{"compound": "MgScAlO₄", "space_group": "R3m", "method": "DFT (PBE)", "a-axis length [angstrom]": 3.269, "unit-cell edge length c [angstrom]": 25.07, "ρ [g/cm³]": 3.441, "mean NN distance [angstrom]": 1.945, "shortest Al nearest-neighbour distance [angstrom]": 1.867, "maximum first-shell Al–neighbour separation r_max [angstrom]": 1.888}
{"compound": "Cr₄Zr₄Si₇", "space_group": "I4/mmm", "method": "DFT (PBE)", "a-axis length [angstrom]": 13.34, "unit-cell edge length c [angstrom]": 5.065}
{"compound": "LaB₁₂Pb", "space_group": "P4/mmm", "method": "DFT (PBEsol)", "a-axis length [angstrom]": 4.160, "unit-cell edge length c [angstrom]": 8.341, "ρ [g/cm³]": 5.473, "mean NN distance [angstrom]": 1.871, "shortest La nearest-neighbour distance [angstrom]": 3.049, "maximum first-shell La–neighbour separation r_max [angstrom]": 3.056}
{"compound": "NbN", "space_group": "I41md", "system": "-0.75% biaxial strain in the (001) plane", "method": "DFT (PBE)", "a-axis length [angstrom]": 2.889, "unit-cell edge length c [angstrom]": 10.37, "ρ [g/cm³]": 8.211, "mean NN distance [angstrom]": 2.212, "shortest N nearest-neighbour distance [angstrom]": 2.212, "maximum first-shell N–neighbour separation r_max [angstrom]": 2.263, "experiment": "unstrained NbN (NaCl type, Fm-3m): density 8.4 g/cm³"}
{"compound": "Ag9InSn2", "space_group": "P-6m2", "method": "DFT (PBE)", "a-axis length [angstrom]": 3.097, "unit-cell edge length c [angstrom]": 28.81, "ρ [g/cm³]": 9.180, "mean NN distance [angstrom]": 2.947}
{"compound": "PrBiTe₂Cl₂", "space_group": "P4mm", "system": "uniaxial strain ε = -0.5% along [110]", "method": "PBE+D3(BJ)", "a-axis length [angstrom]": 4.452, "unit-cell edge length c [angstrom]": 8.242, "ρ [g/cm³]": 6.872, "mean NN distance [angstrom]": 2.922, "shortest Bi nearest-neighbour distance [angstrom]": 2.952, "maximum first-shell Bi–neighbour separation r_max [angstrom]": 3.290}
{"compound": "Nb₂MoVO₈", "space_group": "Pm", "method": "DFT (PBEsol)", "a-axis length [angstrom]": 4.796, "lattice parameter b [angstrom]": 2.869, "unit-cell edge length c [angstrom]": 9.598, "ρ [g/cm³]": 5.793, "mean NN distance [angstrom]": 1.966, "angle β between the conventional lattice vectors a and c [deg]": 90.60}
{"compound": "HfNb2N3", "space_group": "P-3m1", "method": "DFT (PBE)", "a-axis length [angstrom]": 3.150, "unit-cell edge length c [angstrom]": 7.730, "ρ [g/cm³]": 10.15, "mean NN distance [angstrom]": 2.223}
{"compound": "Ga4TeSe3", "space_group": "P2/m", "system": "+3% biaxial strain in the (001) plane", "method": "r2SCAN+D3(BJ)", "a-axis length [angstrom]": 6.822, "lattice parameter b [angstrom]": 3.959, "unit-cell edge length c [angstrom]": 16.07, "ρ [g/cm³]": 4.923, "mean NN distance [angstrom]": 2.485, "shortest Te nearest-neighbour distance [angstrom]": 2.646}
{"compound": "CrTaS₄", "space_group": "P6̄m2", "system": "(0001)-plane biaxial strain: +4.5%", "method": "rev-vdW-DF2", "a-axis length [angstrom]": 3.335, "unit-cell edge length c [angstrom]": 11.81, "ρ [g/cm³]": 5.271, "mean NN distance [angstrom]": 2.427, "shortest Cr nearest-neighbour distance [angstrom]": 2.374, "maximum first-shell Cr–neighbour separation r_max [angstrom]": 2.374}
{"compound": "orthorhombic Ag₃Sn", "system": "(001)-plane biaxial strain: -1.2%", "method": "DFT (PBEsol)", "a-axis length [angstrom]": 4.711, "lattice parameter b [angstrom]": 5.849, "unit-cell edge length c [angstrom]": 5.226, "ρ [g/cm³]": 10.20, "mean NN distance [angstrom]": 2.903, "shortest Sn nearest-neighbour distance [angstrom]": 2.916, "experiment": "Ag3Sn (Pmmn): a = 2.99, c = 4.81 Å (on the paper's own axes); unstrained Ag3Sn (Pmmn): density 9.83 g/cm³ (aged filings)"}
{"compound": "InAlN2", "space_group": "P3m1", "method": "DFT (LDA)", "a-axis length [angstrom]": 3.283, "unit-cell edge length c [angstrom]": 5.412, "ρ [g/cm³]": 5.582, "mean NN distance [angstrom]": 1.940, "shortest N nearest-neighbour distance [angstrom]": 1.855, "maximum first-shell N–neighbour separation r_max [angstrom]": 2.158}